First-principles data

Compound & Space group & System & Method & ΔE_f [eV per atom] \\
\hline
Mg₂NiSi & P6₃/mmc, #194 & - & PBE & -0.2 \\
CaAuBi & F-43m & - & r2SCAN & -0.8 \\
Cs3Ru2I9 & R3m & - & r2SCAN+rVV10 & -0.8 \\
Ba₃Hf₂O₇ & I4/mmm, #139 & no spin & HSE06 & -3.3 \\